First-principles data

Within DFT-PBEsol, CaBePH (P3m1) is found to have a minimum optical phonon frequency ω$_{min}$ at the Γ point (imaginary modes negative) of 228.7 1/cm, an average high-frequency dielectric constant of 9.168 and a zero-frequency electronic refractive index (directional average) of 3.028.
Co$_5$P$_2$Y$_2$ (P4/mmm) (under biaxial strain of -1.5% in the (001) plane) was studied in DFT-r2SCAN, where its DOS near E$_F$ (about ±0.2 eV) equals 0.430 states/eV per atom, its spin polarization ratio near the Fermi energy equals 6.45 % and its maximum atom-resolved spin moment equals 1.323 μB.
MnMoNi$_2$ (I4/mmm) was studied in DFT-PBEsol, where its longitudinal wave velocity of the polycrystalline aggregate equals 6.302 km/s, its transverse sound velocity v$_t$ of the polycrystalline aggregate equals 3.337 km/s and its Debye temperature (elastic) equals 489.6 K.
BIr$_3$Zr (Pm$\bar{3}$m) was studied in DFT-PBEsol, where its atomic volume equals 14 Å3/atom.
Within PBEsol+DMFT, CuFe$_3$ (Fm$\bar{3}$m) is found to have a maximum PM-phase persistent d-shell moment of 2.002 μB and a largest equal-time local magnetic moment of any d shell of 2.439 μB.
Within DFT-PBEsol, orthorhombic bismuth triselenide (+1.5% [010] uniaxial strain, lateral dimensions fixed) is found to have an elastic strain energy of 1.375 meV/atom and a uniaxial stress σ (positive in tension) of 1.097 GPa.
Within r²SCAN-L, ZrTa2Ti3Ge2Si (Amm2) is found to have a DOS near E$_F$ (about ±0.2 eV) of 0.344 states/eV per atom.
Within MACE-MPA-0 (machine-learned potential), In4Al2N3As3 (P3m1) is found to have a formation energy from the elements of -0.1 eV per atom.
C$_{10}$H$_8$N$_2$O$_2$Te (P$\bar{1}$) was studied in PBEsol+D3(BJ) (remark: doubtful), where its hole effective mass (harmonic mean over directions) equals 2.100 m_0.
Co$_7$FeSnTa$_3$ (R3m) (under an applied pressure of 12 GPa) was studied in optB88-vdW+SOC, where its DOS near E$_F$ (about ±0.4 eV) equals 1.260 states/eV per atom, its maximum atom-resolved spin moment equals 1.165 μB and its magnitude of the largest atomic orbital magnetic moment equals 0.095 μB.
YSiGe (P-6m2) (P-6m2 order with 33% unlike pairs) was studied in DFT-PBEsol, where its formation energy from the elements equals -0.6 eV per atom.
Cu$_2$N$_2$Ti (P$\bar{3}$m1) was studied in WC (remark: doubtful: it includes the strain energy of another functional's geometry), where its formation energy from the elements equals -0.5 eV per atom.
MnPt$_7$Si$_2$ (I4/mmm) was studied in PET-OMat-S (machine-learned potential), where its minimum optical phonon frequency ω$_{min}$ at the Γ point (imaginary modes negative) equals 59.13 1/cm.
AlIn$_2$P$_3$ (I4/mmm) was studied in r²SCAN+D4, where its DOS near E$_F$ (about ±0.2 eV) equals 0.411 states/eV per atom.
neptunium (P4/nmm) (under biaxial strain of +3% in the (001) plane) was studied in v2-sregTM, where its calculated bandgap equals 0.0 eV. In experiments on unstrained Np (β, P4/nmm), the band gap is 0 eV (metallic, no gap).
NiAg6 (R-3m) was studied in DFT-r2SCAN, where its formation energy from the elements equals 0.2 eV per atom.